formula; symmetry; case; functional; result
copper; Fm-3m; ordered alloy with Mn substituting for 1 of 16 Cu atoms, Cu15Mn cell with Im-3m symmetry, no net charge; r²SCAN; "mean lattice constant a (of the host's cell) 3.597 Å; magnetic moment of Mn 3.84 μB"
InP; F-43m; ordered alloy with Cd on 1 of 8 In sites, neutral In7CdP8 cell of symmetry F-43m; RPBE; mean lattice constant a (of the host's cell) 6.013 Å